tetragonal Fe4Ni5 (I4/mmm), (0 0 1) surface plane by r²SCAN -> WF 4.44 eV
orthorhombic Sm2Co3Ga9 (Cmcm) by r²SCAN -> ratio of the second-largest to the largest principal plasma energy 0.96, solar absorptance αs (flat surface) 46 %, luminous transmittance in daylight (10 nm film) 17 %, −Re(ε)/Im(ε) at a wavelength of 633 nm 0.00, reflectance (633 nm) 55 %, polarised reflectance contrast ΔR at 633 nm 5 points
monoclinic Ag2CdGeSe4 (Pc), carriers: electrons by HSE06 with spin-orbit coupling where it matters, at 300 K -> HSE06 electron DOS mass 0.12 m₀
monoclinic Ag2HgSe2 (P21/c) by r2SCAN+rVV10 -> compression modulus 61 GPa